Simulation summary

Q: What does ωB97X-D3(BJ) give for the bimolecular gas-phase exchange RhCl(PF3)2 + SiH(CH3)3 → RhH(PF3)2 + SiCl(CH3)3?
A: The distance between the Rh and Cl atoms of the reacting bond in the first reactant is 2.26 angstrom, the Mayer bond order of the first reactant's reacting rhodium–chlorine bond is 0.86, the atomic charge of Rh in the first reactant from Hirshfeld population analysis is 0.13 e, the internuclear distance of the reacting Si–H bond in the second reactant is 1.49 angstrom, the Mayer bond index for the Si-H bond that reacts in the second reactant is 0.94 and the Hirshfeld charge on Si in the second reactant is 0.36 e.

Task: estimate the ωB97X-D3(BJ) result for the gas-phase insertion reaction of SiCl2 with RhCl(PF3)2 giving Rh(SiCl3)(PF3)2 (remark: the bond is only partly broken in the product).
Answer: Rh···Cl distance for the cleaved bond in the product 2.48 angstrom, Rh–Cl Mayer bond order in the product (broken bond) 0.40, distance between the newly bonded Rh and Si atoms in the product 2.24 angstrom, Rh–Si Mayer bond order in the product (new bond) 0.91, distance between the newly bonded Si and Cl atoms in the product 2.16 angstrom and Si–Cl Mayer bond order in the product (new bond) 0.88

Task: estimate the ωB97X-D3(BJ) result for the pre-reactive complex for gas-phase ligand exchange between RhCl3 and SiH3N(CH3)2 to give Rh(N(CH3)2)Cl2 and SiH3Cl (2S+1 = 1).
Answer: length of the Rh–Cl bond that is cleaved in the reaction 2.31 angstrom, Mayer bond index of the Rh-Cl bond that the reaction cleaves 0.91, length of the Si–N bond that is cleaved in the reaction 1.78 angstrom, Mayer bond index of the Si-N bond that the reaction cleaves 0.87, separation of the rhodium and nitrogen atoms between which the reaction forms a bond 2.02 angstrom and Mayer bond order of the new Rh–N bond made by the reaction 0.70

Task: estimate the ωB97X-D3(BJ) result for the proton-transfer transition state of the gas-phase ligand exchange RhCl(PF3)2 + (CH3)2NNH2 → Rh(CH3N(CH3)NH)(PF3)2 + HCl (on the singlet surface).
Answer: d(Rh–Cl) of the breaking bond 3.90 angstrom, Mayer bond order (MBO) of the Rh–Cl bond being broken 0.05, d(H–N) of the breaking bond 1.15 angstrom, Mayer bond order (MBO) of the H–N bond being broken 0.57, r_Rh–N (forming bond) 2.04 angstrom and Mayer bond order of the forming Rh-N bond 1.03